Computed values

Task: estimate the ωB97X-D3(BJ) result for gaseous ScMe2 (name: dimethylscandium).
Answer: distance from central Sc to ligand C 2.174 Å and angle between two Sc–C bonds 118 deg

Task: estimate the ωB97X-D3(BJ) result for gaseous ScMe⁺ (doublet, cation of: methylscandium).
Answer: Sc–C interatomic distance 2.128 Å

Task: estimate the ωB97X-D3(BJ) result for gaseous ScMe⁻ (doublet, anion of: methylscandium).
Answer: Sc–C interatomic distance 2.289 Å